Calculated properties

crystal & symmetry & functional & shortest Ni–X distance (X in the first shell) [Å] & maximum distance from Ni to its first-shell neighbors [Å] \\
\hline
PtNi3 & C2/m & DFT-PBE & 2.440 & 2.796 \\
monoclinic ordered Ni$_2$Ge$_{0.25}$Si$_{0.75}$ & Pm & DFT-PBE & 2.289 & 2.821 \\
Fe2PtNi & P2/m & DFT-PBE & 2.602 & 2.663 \\
CoNiGeSi & P21/m & DFT-PBEsol & 2.285 & 2.752 \\
NiAu & C2/m & DFT-PBEsol & 2.451 & 2.766 \\
monoclinic ordered NiGe$_{0.125}$Si$_{0.875}$ & Cm & DFT-PBEsol & 2.253 & 2.718 \\
monoclinic Ni$_5$S$_8$ & C2/m & DFT-PBE & 2.220 & 2.655 \\
Fe4CoNi & Pm & DFT-PBEsol & 2.429 & 2.814 \\